Simulation summary

- Ta3NbV2N3 (space group P1): rev-vdW-DF2 D(E) averaged from about 0.4 eV below to about 0.4 eV above EF 0.511 states/eV per atom, formation energy referenced to the Cm phases of TaNbN and TaVN 14.49 meV atom⁻¹
- SrNi12B6 (space group R-3m), Au substituting for Ni (3-fold site), 8.33% Au: r²SCAN D(E) averaged from about 0.4 eV below to about 0.4 eV above EF 0.468 states/eV per atom